| compound | symmetry | case | method | result |
|---|---|---|---|---|
| Cl2Rb | I4/mmm, #139 | neutral Ar in an interstitial position (Ar(i)), Rb-rich case, periodic cell with 30 atoms | DFT (PBEsol) | formation energy 0.2 eV |
| Cd3O2S | Cc, #9 | - | DFT (r2SCAN) | harmonic average of the effective mass of holes over crystal directions 0.234 m_0 |
| La2RhAs2 | P63/mmc | (10-10) surface, 11.0 Å film | hybrid DFT (HSE06) | DOS near EF (about ±0.2 eV) 0.404 states/eV per atom |
| Br2Cl4CsRbTe | I-4m2, #119 | - | DFT (PBEsol) | theoretical E_gap 2.1 eV |